Calculated properties

InGaZnO4 (amorphous, quench rate = 3 K/ps), O atom (bonded to 2 In, 1 Ga and 1 Zn; 3.75 Å from the defect) at interstitial H (charge -1; as a hydroxyl; nearest metals In at 2.3 Å, Ga at 2.5 Å, In at 2.5 Å, Ga at 2.8 Å and Zn at 3.0 Å); DFT (r2SCAN) (remark: such values missed their lab check; a learned potential made the glass; metals trap two of the electrons, and in HSE06 such forms are almost never as stable as charge +1); ¹⁷O quadrupolar coupling constant C_Q: -3.51 MHz; electric-field-gradient (EFG) asymmetry η: 0.17
Si(111) with a monolayer of hydrogen (one H bound to each top Si), reaction Si-H* + BCl3 → Si-BCl2* + HCl (ligand exchange on a hydrogen-ended surface), in-plane supercell area of 1.15 nm²; transition-state theory on HSE06-D3(BJ)//r²SCAN+rVV10 (remark: not checked against measurements); log_10 r for barrier crossing from the gas phase (r in s⁻¹ per unoccupied site, p = 1 Torr, T = 100 °C): -14.9; log_10 r for barrier crossing from the gas phase (r in s⁻¹ per unoccupied site, p = 1 Torr, T = 200 °C): -11.4; log_10 r for barrier crossing from the gas phase (r in s⁻¹ per unoccupied site, p = 1 Torr, T = 300 °C): -9.0; log_10 r for barrier crossing from the gas phase (r in s⁻¹ per unoccupied site, p = 1 Torr, T = 400 °C): -7.3; log10 k for the surface reaction of the adsorbed reactant (k in s⁻¹, 100 °C): -8.2; log10 k for the surface reaction of the adsorbed reactant (k in s⁻¹, 200 °C): -3.9
SiF3⁺ + SiF3⁻ channel in electron-impact dissociation of gas-phase Si2F6, parent molecule: hexafluorodisilane; PBE0-D3(BJ)//ωB97X-D3(BJ) (remark: not checked against measurements); thermodynamic energy threshold E_thr at 0 K: 10.48 eV
CH2N(CH2)CH2C(CH2)O* on Cu(111); rev-vdW-DF2; nearest surface Cu distance from adsorbate O: 2.03 Å; nearest surface Cu distance from adsorbate C: 2.14 Å; longest C-C bond length in the adsorbate: 1.50 Å; C–O bond distance in the adsorbate: 1.35 Å; length of the longest C-N bond within the adsorbed species: 1.48 Å
gaseous CF3C≡CF, name: tetrafluoropropyne; binary-encounter-Bethe (BEB) theory on Hartree-Fock orbitals with an ωB97M-V threshold (remark: not checked against measurements); electron-impact ionization rate constant (Maxwellian EEDF, Te = 2 eV): 6.2e-17 m³/s; electron-impact ionization rate constant (Maxwellian EEDF, Te = 3 eV): 6.4e-16 m³/s; electron-impact ionization rate constant (Maxwellian EEDF, Te = 5 eV): 5.2e-15 m³/s; electron-impact ionization rate constant (Maxwellian EEDF, Te = 10 eV): 3.5e-14 m³/s
bare (110) face of molybdenum, (dimethylamino)trimethylsilane adsorbed, A = 1.12 nm² per cell; transition-state theory on optB88-vdW//r²SCAN+rVV10 (remark: not checked against measurements); Ea(molecular desorption, 250 °C) in the Arrhenius rate law: 1.11 eV; decadic logarithm of the molecular desorption rate constant in s⁻¹ at 150 °C: 5.3; decadic logarithm of the molecular desorption rate constant in s⁻¹ at 250 °C: 7.9; decadic logarithm of the molecular desorption rate constant in s⁻¹ at 350 °C: 9.6; decadic logarithm of the molecular desorption rate constant in s⁻¹ at 450 °C: 10.8
amorphous Al2O3 with 7.2 OH per nm², full inhibitor layer of 1-octanethiol (bound by OctSH + OH* → C8H17S* + H2O), 1.11 nm² cell, 4.5 molecules per nm²; r²SCAN+rVV10 (remark: one patch of a glass that a learned potential made; the full layer is unfavourable at 200 °C and 100 Pa; the slab has a lower form); diameter of the largest hole left once the weakest-bound molecule is removed: 0.0 Å; fractional surface coverage by the molecules' van der Waals spheres: 1; diameter of the largest opening between the molecules: 0.0 Å; average height of each molecule's highest atom above the surface: 9.2 Å
Si-terminated MoSi2(10-11) slab (hexagonal bulk structure) with SiIOH adsorbed; rev-vdW-DF2; nearest surface Si distance from adsorbate O: 1.85 Å; nearest surface Mo distance from adsorbate Si: 2.52 Å; minimum Si-Si bond length between adsorbate and surface: 2.73 Å; O–H bond distance in the adsorbate: 0.98 Å; O–Si bond distance in the adsorbate: 1.88 Å; Si–I bond distance in the adsorbate: 2.50 Å
anatase TiO2 in I41/amd, interstitial Pt; DD-RSH-CAM (remark: a lower state may be missing; spin-orbit coupling matters here, and is left out; less sure for a partly filled d or f shell; an unsure finite-size correction; the carriers may be the host's own; a charge may not be stable; this method missed its lab check); (5+/4+) charge transition level above the VBM: 0.65 eV; (5+/4+) charge transition level below the CBM: 4.01 eV
initially bare AlN(10-10), after adsorbing 13.0 Cl per nm², reaction HCl(g) → Cl(surface) + 1/2 H2(g), 0.93 nm² cell; HSE06//r²SCAN+rVV10 (remark: not checked against measurements; a rebuilt layer, which a real surface needn't reach); avg. reaction energy, zero to current coverage: -0.09 eV
N on O's site in amorphous Ga-Zn oxide (Ga:Zn = 5:1), charge +1, as N bonded to an O, with O bonded to Ga at 1.87 Å, and N bonded to Ga at 1.90 Å, Ga at 1.95 Å, Ga at 2.02 Å; DFT (r2SCAN) (remark: a learned potential made the glass); oxygen–nitrogen bond length: 1.461 Å; harmonic wavenumber of the highest localised defect vibration (host immobilised): 898 cm^-1; Bader charge on that O atom: -0.80 e; Bader charge on that N atom: -0.91 e
surface reaction HCN_ads → CN_ads + H_ads on single-crystal Rh(211); harmonic transition-state theory on r²SCAN+rVV10//rev-vdW-DF2 (remark: the same calculation in rev-vdW-DF2 missed its lab check on barriers; the slab's lower magnetic state isn't used); log10 of the forward rate constant in s⁻¹ at 200 °C: 11.0; log10 of the forward rate constant in s⁻¹ at 300 °C: 11.4; log10 of the forward rate constant in s⁻¹ at 400 °C: 11.8; log10 of the reverse rate constant in s⁻¹ at 300 °C, per site at unit coverages: 6.2; log10 of the reaction probability per incident gas molecule at 300 °C: 0.0
C(CH2)CHCHCHCH ring adsorbed on Pt(111); optB88-vdW//rev-vdW-DF2 (remark: the same calculation in rev-vdW-DF2 missed its lab check on binding energies); ΔG_ads (harmonic approximation, 200 °C, 10 Pa): -1.70 eV; ΔG_ads (harmonic approximation, 300 °C, 10 Pa): -1.40 eV; ΔG_ads (harmonic approximation, 400 °C, 10 Pa): -1.11 eV
amorphous Si3N4 film surface with NH2 and NH site densities of 4.3 and 4.3 nm⁻², respectively, reaction [CHO2]* + Hf(NMe2)4 → NMe2* + [CHO2]Hf(NMe2)3 (Hf(NMe2)4 = tetrakis(dimethylamido)hafnium) at a full inhibitor layer of HCOOH (bound by HCOOH + NH2* → CHO2* + NH3; 4.3 per nm²), less one molecule per cell,, A = 1.16 nm² per cell; ωB97M-V//r²SCAN+rVV10 (remark: not checked against measurements; an unconfirmed saddle; its edge-sharing tetrahedra may be unusually reactive; one patch of a glass that a learned potential made; the slab has a lower form); apparent barrier (transition state vs. separated reactants): -0.34 eV; activation energy from the adsorbed state: 0.87 eV
GaMe3 adsorbed on fluorinated monoclinic HfO2(001), with 7.6 bridging F per nm², molecular adsorbate, areal density 0.95 nm⁻²; r²SCAN+rVV10 (remark: one of several forms of this termination; the surface is metastable, as it has a lower form); deformation energy of the substrate: 0.47 eV; energy cost of distorting the adsorbate from its free geometry to its adsorbed geometry: 0.80 eV; interaction energy of the deformed adsorbate and surface: -2.41 eV; nonlocal dispersion component of E_ads: -0.43 eV
reaction Si(OH)3-OSn(OH)3 + H2O assisted by H3PO4 (aqueous Si–O cleavage, Sn silicate cluster model), extra explicit waters: 3, etchant: 1 M, mechanism: associative; r²SCAN-D4/SMD//B3LYP-D4 (remark: this method missed its lab check; in ωB97M-V/SMD it lies below a neighboring minimum, so is no barrier from that side; includes the metal's uptake of water; the metal may hold too few waters; forms with a further bridge, which can be much lower, were left out); Gibbs free energy of TS3 (H transfer) relative to the separated reactants at 25 °C: -8.2 kJ/mol
hydroxylated α-cristobalite SiO2(101) (single silanols, 4.9 OH/nm²), band of the C-N stretch of N bonded to C and Mo (mixed with the skeletal bend at C bonded to three C and N; Mo-N stretch of N bonded to C and Mo; one mode per cell) at the reacting site after the step O-H* + Mo(NtBu)2(NMe2)2 → O-Mo(NtBu)2(NMe2)* + HNMe2, in-plane cell area of 1.6 nm²; rev-vdW-DF2 (remark: the product may have lower forms); average interatomic distance in the bonds that stretch: 1.448 Å
4H-SiC(0001) surface with one OH group bonded to each topmost Si, reaction Ru(tmm)(CO)3 → Ru(tmm)(CO)2* + CO (Ru(tmm)(CO)3 = tricarbonyl(trimethylenemethane)ruthenium), A = 0.98 nm² per cell; ωB97M-V//r²SCAN+rVV10 (remark: r2SCAN+rVV10 missed its lab check on barriers; a higher saddle may lie on the way; on the hexagonally stacked one of this polytype's two terraces); activation energy from the adsorbed state: 1.63 eV; apparent barrier (transition state vs. separated reactants): 1.10 eV
SiH3(NMe2) adsorbed on hydroxylated β-Ga2O3(010), with 5.8 terminal OH and 5.8 bridging OH per nm², coverage 0.73 per nm², intact; RPBE-D3//r²SCAN+rVV10 (remark: not checked against measurements); electronic adsorption energy ΔE_ads, exothermic negative: -0.67 eV
the gas-phase dissociation hmds⁻ → (CH3)3SiN + SiMe3⁻, parent molecule: bis(trimethylsilyl)aminyl radical; ωB97M-V//ωB97X-D3(BJ) (remark: not checked against measurements); E_diss at 0 K: 6.14 eV
GaN in P63mc, ordered alloy with Al on 1 of 2 Ga sites, wurtzite structure, neutral GaAlN2 cell of symmetry P3m1, Al fills whole (0001) planes, in tension along [0001], other stresses relaxed; DFT (r2SCAN); shortest Ga–N bond length at peak stress among bonds present in the unstrained crystal: 1.94 Å; length of the longest original Ga–N bond at the stress maximum: 2.31 Å; shortest Al–N bond length at peak stress among bonds present in the unstrained crystal: 1.9 Å; length of the longest original Al–N bond at the stress maximum: 2.17 Å
gas-phase reaction SnCl3(NHiPr) → SnCl3(NH2) + propene; transition-state theory on ωB97M(2)//PBE0-D3(BJ) (remark: not checked against measurements); log10[k∞(200 °C)/s⁻¹]: -19.1; log10[k∞(300 °C)/s⁻¹]: -13.4; log10[k∞(400 °C)/s⁻¹]: -9.4
B at the (21-31) twin boundary in hcp Ru, one solute atom per 0.93 nm²; DFT (r2SCAN) (remark: not checked against measurements; the host has moments that may be an artifact); free surface segregation energy E_seg (bulk Ru interstitial reference, most stable site on either fracture surface, exothermic negative): -1.82 eV
tetragonal (P42/nmc) HfO2 with La on 6.25% of the cation sites, compensating vacancies on 1.56% of the O sites and uncompensated vacancies on 1.56% of the O sites, stress-free, one quasi-random Hf30La2O62 cell; hybrid DFT (HSE06) (remark: not checked against measurements; the tetragonal cell is distorted, and is tetragonal only on average); calculated energy band gap (counting any defect levels): 2.4 eV